Computed values

* diamond cubic Si (space group Fd-3m), interstitial Os, charge +1, spin 1/2, about D2d symmetry, nucleus: Si with 4 Si at 2.33 to 2.36 Å, 4.79 Å from the atom with the most spin, mean of 4 alike: r2SCAN on HSE06 geometries (remark: sensitive to the k-mesh; the isotropic part lacks core polarization) isotropic hyperfine interaction with the ²⁹Si nucleus 4.50 MHz, anisotropic HF interaction constant b for ²⁹Si (defined by A∥ = a + 2b) 0.40 MHz